Computed values

| Formula | Space group | Functional | Density ρ [g cm⁻³] | Mean nearest-neighbour (NN) spacing [angstrom] | Lattice parameter along the a axis [angstrom] | c-axis lattice parameter [angstrom] | Average distance from Si to its 3 nearest neighbors [angstrom] | Average distance from Ga to its 3 nearest neighbors [angstrom] |
|---|---|---|---|---|---|---|---|---|
| Ba4 Ga3 Si5 | P3m1, no. 156 | r2SCAN meta-GGA | 4.730 | 2.752 | 8.393 | 5.173 | 2.427 | 2.435 |